DFT-r2SCAN run on intermetallic SrPtIn in P-62m, (10-10) face, 13.1-Å-thick slab finished: surface energy σ = 0.82 J/m2